Calculated properties

HSE06@PBE run on tin(IV) oxide (SnO2) (P3121), (0001) surface, 8.3 Å thick film finished: calculated bandgap = 3.40 eV; vs experiment: bulk SnO2 (rutile, P42/mnm): band gap = 3.7 eV (0 K)